Simulation summary

With DFT-r2SCAN, we obtain for the (100) surface of ScFeSi in Pnma (ending in Sc over Fe) a tensile surface stress τ averaged over in-plane directions of 1.2 N/m.